[RPBE//rev-vdW-DF2] Cu(CH3CH(CH2)CH3)* → Cu* + CH3CH(CH2)CH3* at the Al/Cu-terminated η2-CuAl(001) surface, with axes labelled so that b < c < a: activation barrier from the adsorbed reactant = 0.71 eV
[HSE06 on r2SCAN geometries] amorphous Ga-Zn-O with Ga:Zn = 1:1, O atom (bonded to 2 Ga and 1 Zn; 3.27 Å from the defect) at an O vacancy (charge +2; the missing O was bonded to 2 Ga and 1 Zn; nearest metals Zn at 1.8 Å, Ga at 2.0 Å, Ga at 2.4 Å, Ga at 3.0 Å and Zn at 3.2 Å) (remark: such values missed their lab check; a learned potential made the glass): quadrupole coupling C_Q of ¹⁷O = 6.28 MHz
[r2SCAN+rVV10 + harmonic transition-state theory on rescaled r2SCAN geometries and vibrations] AlCo (Pm-3m, #221), P_{i} diffusion (remark: not checked against measurements; run without spin, though r2SCAN would give the crystal moments; the small cell strains the interstitial, raising its energy; the small cell strains the saddle, raising its energy; most of the impurity would be trapped at vacancies, so a measured diffusivity would be lower): log10 of the diffusivity in m²/s (100 °C) = -9.7, log10 of the diffusivity in m²/s (400 °C) = -8.7, log10 of the diffusivity in m²/s (800 °C) = -8.2, activation energy of diffusion (Arrhenius slope at 400 °C) = 0.17 eV, log10 of the diffusion prefactor D0 in m²/s (400 °C) = -7.4
[B3LYP-D4/C-PCM with 12 explicit outer waters] aqueous-phase [Al(C2H4NO2)(H2O)4]2+, octahedral, singlet, ligand bound by 1 amine N and 1 carboxyl O; ligand, in any protonation state: glycinate: mean bond length from Al to the ligand's carboxyl O = 1.880 Å, mean bond length from Al to the ligand's amine N = 2.030 Å, mean bond length from Al to water = 1.910 Å, number of hydrogen bonds donated to the outer waters = 9, number of hydrogen bonds accepted from the outer waters = 3
[DD-r2SCAN] corundum (Al2O3), calcium-zinc pair (Ca_{Al}–Zn_{Al}), ground-state configuration in each charge state (remark: the pair may not be bound; its two charges lie on unlike sites or axes; not checked against measurements): transition level above valence band (-1/-2) = 2.92 eV, pressure coefficient of the transition level's height above the valence band (-1/-2) = 15 meV/GPa, pressure coefficient of the transition level's depth below the conduction band (-1/-2) = 35 meV/GPa
[r2SCAN ΔSCF on r2SCAN+rVV10 geometries] bare TiN(100) surface, surface Ti atom (bonded to 5 N, and to In of the adsorbate; 0.1 Å below the adsorbate-free surface's top heavy atom; one of 2 alike) beside the adsorbed product of the step InMe2* → InMe* + Me* (earlier: InMe3 dissociates at its bond to Me), at a coverage of 0.86/nm² (remark: its lab check passed, but had no case like this; the program warned about the relaxation's electronic state; the product may have lower forms): core-level Ti 2p3/2 binding-energy shift (relative to the substrate's own line) = -0.02 eV, initial-state part of the Ti 2p3/2 shift (relative to the substrate's own line) = -0.02 eV, final-state (screening) part of the Ti 2p3/2 shift (relative to the substrate's own line) = 0.00 eV
[HSE06] Bi3SbTe6 (R-3m, #166), zinc interstitial (Zn_{i}), ordered phase of the alloy (remark: a lower state may be missing; spin-orbit coupling matters here, and is left out; this method missed its lab check): transition level above valence band (+2/0) = 0.52 eV, transition level below conduction band (+2/0) = 0.20 eV
[r2SCAN ΔSCF] amorphous In-Ga-O with In:Ga = 3:1, In atom (with a share of the trapped electrons; neighbours O at 2.06, 2.08, 2.20 and 2.24 Å; nearest metal In at 3.01 Å; 1.96 Å from the defect) at an O vacancy (charge 0; the missing O was bonded to 3 In and 1 Ga; nearest metals In at 1.7 Å, In at 2.0 Å, Ga at 2.4 Å, In at 2.7 Å and In at 3.6 Å) (remark: not checked against measurements; a learned potential made the glass): core-level In 3d binding-energy shift (relative to its element's mean in the defect-free film) = -0.38 eV
[r2SCAN on HSE06 geometries] wurtzite AlN (P63mc), B on Al's site next to Mg on Al's site, charge +1, spin 1, about Cs symmetry, nucleus: Mg with 4 N at 1.99 to 2.35 Å, part of the defect, 2.88 Å from the atom with the most spin: quadrupole coupling eQVzz/h of ²⁵Mg = 21.8 MHz, net spin on the atom (in its Voronoi cell) = 0.018 electrons
[HSE06] gallium vacancy near the interface of Si3N4 with the two polar faces of Al0.25Ga0.75N, site 3.2 Å inside Al0.25Ga0.75N from interface 1, where the metal face (0001) of Al0.25Ga0.75N meets Si3N4, with 4 N nearest neighbours (remark: one site in one model; the defect moves or rebonds away from this site): net spin moment (charge state +3) = 0.00 μB, shortest distance across the vacancy, N-N (charge state +3) = 1.25 Å
[RPBE on rescaled r2SCAN geometries] Mo2N (I4_1/amd, #141), free-standing 0.85 nm thick (100) film, 4-layer slab (remark: this method missed its lab check on elements' work functions): work function = 3.83 eV
[PBE0-D3(BJ)//ωB97X-D3(BJ)] protolytic elimination of HBr from SiH2Br2 + H2 to form SiH3Br in the gas phase (remark: the same calculation in ωB97M-V missed its lab check on activation energies): activation enthalpy at 298 K (from separated reactants, singlet path) = 188.8 kJ/mol
[rev-vdW-DF2] the reaction H2* → 2 H* on Ir(111) precovered with 1.2 (Cp) per nm², 1.61 nm² cell (remark: the saddle is mainly another motion than the bond's breaking): H-H distance in the transition state (breaking bond) = 0.77 Å, magnitude of the transition state's imaginary frequency (rigid slab) = 300 cm-1, net Bader charge on the adsorbate in the transition state = 0.00 e, zero-point correction to the forward barrier = -0.02 eV
[r2SCAN+rVV10//rev-vdW-DF2] surface reaction H2O* + Cl* ⟶ HCl* + OH* on the Rh(100) slab (remark: the same calculation in rev-vdW-DF2 missed its lab check; only an estimate, as no saddle converged; a reactant or product has no intact minimum): activation barrier from the separately adsorbed reactants = 1.85 eV
[HSE06] sinoite (Si2N2O), manganese-for-silicon substitution (Mn_{Si}), total magnetic moment 4 μB for q = -1 and 5 μB for q = -2 (remark: such barriers missed their lab check, and real ones can be far lower): classical capture barrier from the configuration-coordinate curves (electron capture at charge -1) = 0.81 eV, Marcus capture barrier (electron capture at charge -1) = 0.71 eV, Marcus capture barrier (hole capture at charge -2) = 1.75 eV
[PBEsol on r2SCAN geometries] AlTi2C (P6_3/mmc, #194), vacancy-mediated calcium diffusion, occupying the Al lattice site, associated with a missing Al atom (remark: not checked against measurements; a structure wasn't relaxed in its final electronic state; activation energies built on it missed their lab check): migration barrier (within the (001) plane) = 0.82 eV, top of the highest hop in which the guest moves (above the lowest guest-vacancy pair) = 0.40 eV
[r2SCAN] non-crystalline In–Ga–Zn oxide with [In]:[Ga]:[Zn] = 1:4:1, O atom (bonded to 2 Ga and 1 Zn; 3.08 Å from the defect) at an O vacancy (charge +2; the missing O was bonded to 1 In and 2 Ga; nearest metals Ga at 2.6 Å, In at 2.6 Å, Ga at 2.8 Å, Ga at 3.0 Å and Ga at 3.2 Å) (remark: not checked against measurements; a learned potential made the glass; without the cell's charged background, about 0.2 eV higher per unit of positive charge; with the core hole its sign may differ): initial-state O 1s binding-energy shift (relative to its element's mean in the defect-free film) = 0.58 eV, initial-state O 1s binding-energy shift (relative to the same atom without the defect) = 0.25 eV
[r2SCAN] c-Ge (Fd-3m) at a substitutional Pb doping level of 3.4×10²⁰ cm⁻³ (atomic fraction 0.781%), non-SOC calculation, ordered array of neutral impurities, host at its undoped r2SCAN lattice constants, conduction band edge defined at L (remark: not checked against measurements): energy of the conduction valley at Γ relative to the band edge (undoped host) = -0.062 eV, change on doping in the energy of the conduction valley at Γ relative to the band edge = 0.003 eV, energy of the conduction valley at 0.81 of the way from Γ to X relative to the band edge (undoped host) = 0.346 eV, change on doping in the energy of the conduction valley at 0.81 of the way from Γ to X relative to the band edge = -0.002 eV
[r2SCAN-D4/SMD//B3LYP-D4] the aqueous oxidation of the Si-Si bond of SiH(OH)-Si on an edge of a ten-atom cage cut from silicon and capped with H, as on a (100) face (a cluster model of silicon) by H2O2 with HCl, 3 further explicit waters, etchant at 1 mol/L, its parts already together, multistep oxidation (remark: this method missed its lab check; in ωB97M-V/SMD it lies below a neighboring minimum, so is no barrier from that side): Gibbs energy of the first transition state relative to the separated reactants (Si-O forms and H transfer, 25 °C) = 47.4 kJ/mol
[HSE06] Si(110) with a SiO2 interlayer beneath HfO2, Si dangling bond (backed by three Si, a centre of the Pb family) with added F near the interface, d = 0.9 Å into Si, interface 1: upper Si(110)/SiO2 (remark: one site in one model; the site was built around H, so may be tight; a lower structure may be missing; not checked against measurements): binding energy (positive if bound) relative to interstitial F 6.5 Å into the Si (Fermi level at the VBM of Si) = 1.52 eV, binding energy (positive if bound) relative to interstitial F 6.5 Å into the Si (Fermi level at mid-gap of Si) = 2.40 eV, binding energy (positive if bound) relative to interstitial F 6.5 Å into the Si (Fermi level at the CBM of Si) = 2.30 eV
[rev-vdW-DF2] TaCp adsorbed on Si-terminated TaSi2(10-12) precovered with 11.8 Si per nm², slab cell with a surface area of 1.53 nm² (remark: this method missed its lab check on clean surfaces): formation energy (against Ta(s), CH4(g) and H2(g)) = 3.11 eV, change in adsorption energy from the clean surface (positive if weaker) = -0.48 eV
[ωB97M-V/SMD//B3LYP-D4 with no outer waters] aqueous-phase reaction [Fe(C2H7NO)(H2O)4]²⁺ + C2H7NO → [Fe(C2H7NO)2(H2O)2]²⁺ + 2 H2O, ligand, in any protonation state: ethanolamine (remark: this method missed its lab check; the method's mean absolute error on like measurements is 9.3 log units): log10 of the binding constant at 25 °C = 4.8, standard Gibbs energy of reaction at 25 °C = -27.2 kJ/mol
[CCSD(T)//ωB97X-D3(BJ)] the gas-phase dissociation BMe2(tBu) → BMe(tBu) + CH3 (remark: not checked against measurements): bond dissociation energy at 0 K = 4.39 eV
[rev-vdW-DF2] bare RuAl(110) surface, ordered monolayer of the phosphonic acid C6H7O3P (R-PO(OH)2 → RPO3* + H2, R = phenyl), 2-molecule cell, 3.19 molecules/nm² (remark: this kind of calculation missed its lab check; r2SCAN+rVV10's magnetism here may be an artefact; such tilts were far too large; the molecules pull a cation off the surface, and may etch it): mean tilt of the tails from the surface normal = 34.5 degrees
[r2SCAN+rVV10] hydroxylated (-111) face of monoclinic-phase HfO2 with singly coordinated OH at 2.3 nm⁻² and bridging OH at 2.3 nm⁻², band of the bend of OH bonded to two Hf (the 2nd highest in wavenumber of 7 such; one mode per cell) at the reacting site before the step O-H* + O-Hf(OH)3* → (O)2Hf(OH)2* + H2O (earlier: HfCl4 binds at O-H and loses Cl as HCl, then H2O replaces the grafted group's Cl with OH, releasing HCl (three times)), 1.3 nm² per periodic cell (remark: not checked against measurements): infrared intensity (per cell, field normal to the surface) = 23 km/mol
[rev-vdW-DF2] clean wurtzite ZnO(10-10), ordered monolayer of the carboxylic acid C5H10O2 (R-COOH → RCOO* + H*, R = butyl, H* on a surface anion), 1-molecule cell, 2.98 molecules/nm² (remark: this kind of calculation missed its lab check; such changes were mostly too negative): change in work function on coating (the step in the vacuum level, with no band bending) = -0.83 eV
[r2SCAN] zircon-type HfSiO4, copper-for-hafnium substitution (Cu_{Hf}), total magnetic moment 3 μB for q = 0 and 2 μB for q = -1 (remark: the same atoms are lower as another defect; the spin is unsure; such energies were too low in their lab check): vertical emission energy if radiative (electron capture at charge 0) = 4.96 eV, vertical photoionization energy (hole release from charge 0) = 1.03 eV
[PBEsol] bare molybdenum (110) substrate, band of the rock of CH3 bonded to N (the 3rd highest in wavenumber of 4 such; one mode per cell) at the reacting site before the step NMe2* → MeN=CH2* + H* (earlier: NMe2 is adsorbed alone), 1.1 nm² per periodic cell (remark: such values missed their lab check in r2SCAN+rVV10): harmonic wavenumber = 1023 cm-1
[r2SCAN] Ga2O3 in the amorphous state, Ga atom (bonded to 4 O; to 5 O without the defect; 2.05 Å from the defect) at an O vacancy (charge 0; the missing O was bonded to 3 Ga; nearest metals Ga at 2.1 Å, Ga at 2.1 Å, Ga at 2.3 Å, Ga at 3.0 Å and Ga at 3.2 Å) (remark: not checked against measurements; a learned potential made the glass; with the core hole its sign may differ): initial-state Ga 1s binding-energy shift (relative to its element's mean in the defect-free film) = 0.51 eV, initial-state Ga 1s binding-energy shift (relative to the same atom without the defect) = 0.44 eV
[RPBE//r2SCAN+rVV10] H-terminated Si0.5Ge0.5(100)-(2×1) with one H per dimer atom, reaction Si-H* + AlCl3 → Si-AlCl2* + HCl (ligand exchange on a hydrogen-ended surface), in-plane supercell area 1.22 nm² (remark: not checked against measurements; one random arrangement of the alloy): activation barrier (from the adsorbed state) = 1.32 eV, transition-state energy (relative to the separated reactants) = 1.46 eV, reverse barrier (from the adsorbed products) = 0.45 eV, overall barrier (largest rise from any state to a later one, desorption included) = 1.46 eV
[r2SCAN+rVV10] ZrO2 in the amorphous state, reaction Zr-O + CH3OH → Zr-OCH3 + H-O of one molecule with one Zr-O bond, one typical site: 2.38 Å bond, attacked Zr with 6 O neighbors, leaving O with 4 Zr neighbors, angles to the bond 86°, 92° and 92° (remark: a learned potential made the glass; other bonds change too; the molecule splits at another bond first): zero-point correction to the reaction energy (from the free gas and the empty glass) = 0.16 eV
[r2SCAN on HSE06 geometries] ordered Hf0.5Zr0.5O2 (Pc, #7), magnesium-strontium pair (Mg_{Hf}–Sr_{Hf}), polar orthorhombic phase, Hf and Zr in alternate (001) planes, charge -1, spin 1/2, about C1 symmetry, nucleus: Mg with 7 O at 1.92 to 2.31 Å, part of the defect, 2.13 Å from the atom with the most spin (remark: this charge is never the stable one): quadrupole coupling eQVzz/h of ²⁵Mg = -9.84 MHz, net spin on the atom (in its Voronoi cell) = -0.004 electrons